First-principles data

Task: estimate the revTPSS result for In4GaN5 (R3m) (remark: doubtful: it includes the strain energy of another functional's geometry).
Answer: formation energy 0.05 eV per atom

Q: What does PBEsol give for the La-Y-Cd compound La2YCd (P4/mmm)?
A: The bulk modulus is 42 GPa.

Q: What does rVV10 give for WTiMo2Te8 (Pmm2) (at 2 GPa)?
A: The lowest optical phonon at the zone centre (negative if imaginary) is 27.64 cm⁻¹.

Q: What does LDA give for the barium ruthenium indium oxide Ba2RuInO6 (Fm-3m) (+1.5% biaxial strain parallel to (111), zero out-of-plane strain) (remark: not the ground state)?
A: The largest spin moment on one atom is 1.838 μB.